Calculated properties

According to r²SCAN, marcasite-type FeP2 has a volume of 13 Å³ per atom.